Calculated properties

Within DFT (PBEsol), TiIrRuAl6 (P4mm) is found to have a bulk modulus of 119 GPa.

1T-HfS2 (P-3m1) was studied in rVV10, where its volume equals 23 Å³/atom.

Within CAM-B3LYP+SOC, ordered In0.5Al0.5Sb0.75As0.25 (R3m) is found to have a theoretical band gap of 2.3 eV.

Cu3AuAg (C2/c) was studied in BEEF-vdW, where its formation energy equals 0.0 eV/atom.

delafossite CuInO2 (R-3m) (-0.75% uniaxial strain along [11-20]) was studied in DFT (PBEsol), where its lowest optical phonon at the zone centre (negative if imaginary) equals 125.2 cm⁻¹.

Within DFT-LDA, TiFeCuIn (F-43m) (remark: not the ground state) is found to have a formation energy of -0.1 eV/atom.

V3Cu4 (P6/mmm) was studied in DFT (PBEsol), where its bulk modulus equals 164 GPa.

VMnAs (P4/nmm) was studied in optB88-vdW, where its theoretical band gap equals 0.0 eV.